Computed values

Calculations on a (10-1)-oriented surface of ScTi2N3 in C2/m, monoclinic with r2SCAN yield a specific surface energy of 1.5 J/m2.